DFT results

rhombohedral Ba2LaTaO6 (barium lanthanum tantalum oxide) (space group No. 148), -2% biaxial strain parallel to (0001)
functional: DFT (r2SCAN)
strain along the (0001) plane normal: 2.484 %